Compound	Space group	System	Method	Remark	¹⁷O A$_{iso}$ [MHz]	Electron–nuclear dipolar coupling constant T for ¹⁷O (A∥ = A$_{iso}$ + 2T) [MHz]	¹⁷O quadrupolar coupling constant C$_Q$ [MHz]	EFG asymmetry (V$_{xx}$ − V$_{yy}$)/V$_{zz}$	N↑ − N↓ in the atom's Voronoi cell [electrons]	N$_s$↑ − N$_s$↓ in the atom's PAW sphere [electrons]
alpha-quartz SiO2	P3221	C on O's site, charge +1, spin 1/2, about C1 symmetry, nucleus: O with 2 Si at 1.60 to 1.61 Å, 2.63 Å from the atom with the most spin	HSE06	this charge is never the stable one	-25.2	-2.76	-4.38	0.32	0.021	0.003